Calculated properties

Calculations on the post-reaction complex of the ligand exchange WO(CH3)3F + Al(CH3)3 → WO(CH3)4 + Al(CH3)2F in the gas phase (singlet) with ωB97M-V//ωB97X-D3(BJ) (remark: not checked against measurements) yield an enthalpy at 298 K relative to the separated reactants of -137.5 kJ/mol.

Calculations on the product complex for the gas-phase abstraction reaction Ti(CH3)Cl3 + SiCl3 → Ti(CH3)Cl2 + SiCl4 (doublet) with r2SCAN-D4//ωB97X-D3(BJ) (remark: not checked against measurements) yield an enthalpy at 298 K relative to the separated reactants of -25.1 kJ/mol.

With r2SCAN-D4//ωB97X-D3(BJ), we obtain for the product complex of the gas-phase protolysis Pt(CH3)3Cp + HI → Pt(CH3)3I + CpH (singlet) (remark: not checked against measurements) an enthalpy at 298 K relative to the separated reactants of -61.5 kJ/mol.

Calculations on the product complex of the gas-phase reaction CoCp(CO)2 + SiH(OSiH3)3 → CoH(CO)2 + Si(OSiH3)3(cyclo[CHCHCHCHCH]) (singlet; second reactant: a molecular model of a hydride; surface modeled: silica) with PBE0-D3(BJ)//ωB97X-D3(BJ) (remark: not checked against measurements) yield an enthalpy at 298 K relative to the separated reactants of 64.2 kJ/mol.

Calculations on the reactant complex of the gas-phase abstraction Sc(Me-amd)Cp2 + CH3 → Sc(CH3NC(CH3)NCH2)Cp2 + CH4 (doublet; Me-amd: N,N'-dimethylacetamidinate) with PW6B95-D3(BJ)//ωB97X-D3(BJ) (remark: not checked against measurements) yield an enthalpy at 298 K relative to the separated reactants of -6.3 kJ/mol.

Calculations on the reactant-side complex (gas-phase protolysis, Ga(CH3)3 + CH3CH2OH → Ga(CH3CH2O)(CH3)2 + CH4) (singlet) with PW6B95-D3(BJ)//ωB97X-D3(BJ) (remark: not checked against measurements) yield an enthalpy at 298 K relative to the separated reactants of -48.3 kJ/mol.

With ωB97M-V//ωB97X-D3(BJ), we obtain for the reactant complex of the gas-phase reaction Hf(CH3O)(MeCp)2(CH3) + HOSiH2OSiH2OH → Hf(OSiH2OSiH2OH)(CH3O)(MeCp)(CH3) + MeCpH (singlet; path: direct proton transfer from the second OH; second reactant: a molecular model of a pair of neighbouring silanols; surface modeled: silica; MeCpH: 1-methylcyclopentadiene) (remark: not checked against measurements) an enthalpy at 298 K relative to the separated reactants of -58.6 kJ/mol.

With PW6B95-D3(BJ)//ωB97X-D3(BJ), we obtain for the reactant-side complex (gas-phase protolysis, Ti(OH)2F2 + H2O → Ti(OH)3F + HF) (singlet) (remark: not checked against measurements) an enthalpy at 298 K relative to the separated reactants of -37.3 kJ/mol.

With ωB97M-V//ωB97X-D3(BJ), we obtain for an intermediate in the gas-phase protonolysis reaction PtF6 + HBr → PtBrF5 + HF (triplet, whose only reacting bonds are the old Pt-F and the new H-F) (remark: not checked against measurements; strong spin-orbit coupling is left out) an enthalpy at 298 K relative to the separated reactants of -170.7 kJ/mol.

Calculations on the reactant complex of the gas-phase protolysis TaH3Cp2 + HBr → TaH3CpBr + CpH (singlet) with ωB97M-V//ωB97X-D3(BJ) (remark: not checked against measurements) yield an enthalpy at 298 K relative to the separated reactants of -28.2 kJ/mol.

With PW6B95-D3(BJ)//ωB97X-D3(BJ) (ωB97X-V for some structures), we obtain for the product complex (PC) for WH2Cl4 + H2 → WH3Cl3 + HCl (protolysis, gas phase) (singlet) (remark: not checked against measurements) an enthalpy at 298 K relative to the separated reactants of 29.4 kJ/mol.

With PBE0-D3(BJ)//ωB97X-D3(BJ), we obtain for the reactant-side complex (gas-phase protolysis, SnCl2 + PH3 → Sn(PH2)Cl + HCl) (singlet) (remark: not checked against measurements) an enthalpy at 298 K relative to the separated reactants of -49.1 kJ/mol.

With ωB97M-V//ωB97X-D3(BJ), we obtain for the pre-reactive complex for gas-phase ligand exchange between RhCl3 and GeH4 to form RhHCl2 and GeH3Cl (singlet) (remark: not checked against measurements; a ground state's spin is unsure) an enthalpy at 298 K relative to the separated reactants of -54.8 kJ/mol.

Calculations on the product complex of the gas-phase protolysis Pt(CH3O)F5 + CH3OH → Pt(CH3O)2F4 + HF (triplet) with PBE0-D3(BJ)//ωB97X-D3(BJ) (remark: not checked against measurements; a species has a lower, rearranged form; strong spin-orbit coupling is left out) yield an enthalpy at 298 K relative to the separated reactants of -150.0 kJ/mol.

With ωB97M-V//ωB97X-D3(BJ), we obtain for the prereactive complex in the gas-phase abstraction reaction of H atoms with IrH(PF3)4 forming Ir(PF3)4 and H2 (doublet) (remark: not checked against measurements; strong spin-orbit coupling is left out) an enthalpy at 298 K relative to the separated reactants of 0.5 kJ/mol.

With PBE0-D3(BJ)//ωB97X-D3(BJ), we obtain for the reactant complex of the gas-phase protolysis CuI + HN(CH3)2 → Cu(N(CH3)2) + HI (singlet) (remark: not checked against measurements) an enthalpy at 298 K relative to the separated reactants of -157.4 kJ/mol.

Calculations on the reactant complex of the gas-phase ligand exchange Ga(C2H5)3 + SiCl(CH3)3 → Ga(C2H5)2Cl + Si(CH2CH3)(CH3)3 (singlet) with r2SCAN-D4//ωB97X-D3(BJ) (remark: not checked against measurements) yield an enthalpy at 298 K relative to the separated reactants of -28.6 kJ/mol.

With ωB97M-V//ωB97X-D3(BJ), we obtain for the product complex of the gas-phase silylation Sc(acac)3 + SiH4 → Sc(SiH3)(acac)2 + Hacac (singlet; Hacac: acetylacetone (enol), acac: acetylacetonate) (remark: not checked against measurements) an enthalpy at 298 K relative to the separated reactants of 173.4 kJ/mol.

Calculations on an intermediate of the gas-phase ligand exchange Sc(N(CH3)2)3 + Al(CH3)3 → Sc(N(CH3)2)2(CH3) + Al(N(CH3)2)(CH3)2 (singlet, with both the old and the new bonds) with PW6B95-D3(BJ)//ωB97X-D3(BJ) (remark: not checked against measurements) yield an enthalpy at 298 K relative to the separated reactants of -195.3 kJ/mol.

With PBE0-D3(BJ)//ωB97X-D3(BJ), we obtain for the product complex of the gas-phase ligand exchange TiHCpCl2 + AlH3 → TiH2CpCl + AlH2Cl (singlet) (remark: not checked against measurements) an enthalpy at 298 K relative to the separated reactants of -150.2 kJ/mol.

With PBE0-D3(BJ)//ωB97X-D3(BJ), we obtain for the reactant-side complex in the gas-phase protolytic ligand exchange Al(CH3)2Cl + (CH3)2NNH2 → Al(CH3N(CH3)NH)(CH3)Cl + CH4 (singlet) (remark: not checked against measurements) an enthalpy at 298 K relative to the separated reactants of -130.3 kJ/mol.

With PBE0-D3(BJ)//ωB97X-D3(BJ), we obtain for the reactant complex of the gas-phase abstraction Ir(acac)(CO)2 + F → Ir(CH3C(O)CHC(CH2)O)(CO)2 + HF (doublet; acac: acetylacetonate) (remark: not checked against measurements) an enthalpy at 298 K relative to the separated reactants of -198.3 kJ/mol.

Calculations on the reactant complex of the gas-phase protolysis Co(acac)2 + HN(CH3)2 → Co(N(CH3)2)(acac) + Hacac (quartet; Hacac: acetylacetone (enol), acac: acetylacetonate) with PBE0-D3(BJ)//ωB97X-D3(BJ) (remark: not checked against measurements) yield an enthalpy at 298 K relative to the separated reactants of -50.3 kJ/mol.

Calculations on the reactant-side complex (gas-phase protolysis, MoF5 + CH3OH → Mo(CH3O)F4 + HF) (doublet) with PBE0-D3(BJ)//ωB97X-D3(BJ) (remark: not checked against measurements) yield an enthalpy at 298 K relative to the separated reactants of -93.9 kJ/mol.

With ωB97M-V//ωB97X-D3(BJ), we obtain for the pre-reactive complex for gas-phase ligand exchange between ScBr3 and SiF4 to form ScBr2F and SiBrF3 (singlet) (remark: not checked against measurements) an enthalpy at 298 K relative to the separated reactants of -51.7 kJ/mol.

Calculations on the reactant complex of the gas-phase ligand exchange Ru(CH3)Cp(CO)2 + Al(CH3)3 → Ru(CH3)2(CO)2 + Al(CH3)2Cp (singlet) with ωB97M-V//ωB97X-D3(BJ) (remark: not checked against measurements) yield an enthalpy at 298 K relative to the separated reactants of -36.2 kJ/mol.

With PBE0-D3(BJ)//ωB97X-D3(BJ), we obtain for the product complex of the gas-phase protolysis Al(CH3CH(CH3)O)(CH3)2 + CH3SH → Al(CH3S)(CH3)2 + CH3CH(CH3)OH (singlet) (remark: not checked against measurements) an enthalpy at 298 K relative to the separated reactants of -64.9 kJ/mol.

Calculations on the pre-reactive complex for gas-phase ligand exchange between CuCl and GeH4 to form CuH and GeH3Cl (singlet) with ωB97M-V//ωB97X-D3(BJ) (remark: not checked against measurements) yield an enthalpy at 298 K relative to the separated reactants of -86.3 kJ/mol.

Calculations on the reactant complex of the gas-phase addition W((CH3)3CN)2(N(CH3)2)2 + N2H4 → W((CH3)3CNH)((CH3)3CN)(N(CH3)2)2(NH2NH) (singlet) with PW6B95-D3(BJ)//ωB97X-D3(BJ) (remark: not checked against measurements) yield an enthalpy at 298 K relative to the separated reactants of -26.9 kJ/mol.

Calculations on the reactant complex of the gas-phase ligand exchange InCl3 + Si(CH3)3(N(CH3)2) → In(N(CH3)2)Cl2 + SiCl(CH3)3 (singlet) with ωB97M-V//ωB97X-D3(BJ) (remark: not checked against measurements) yield an enthalpy at 298 K relative to the separated reactants of -142.3 kJ/mol.

With ωB97M-V//ωB97X-D3(BJ), we obtain for the product complex of the gas-phase ligand exchange Ir(acac)3 + BH3 → IrH(acac)2 + BH2OC(CH3)(CHC(CH3)(O)) (singlet; acac: acetylacetonate) (remark: not checked against measurements) an enthalpy at 298 K relative to the separated reactants of -143.3 kJ/mol.

Calculations on the reactant complex of the gas-phase protolysis HfI4 + HN(CH3)2 → Hf(N(CH3)2)I3 + HI (singlet) with ωB97M-V//ωB97X-D3(BJ) (remark: not checked against measurements) yield an enthalpy at 298 K relative to the separated reactants of -103.1 kJ/mol.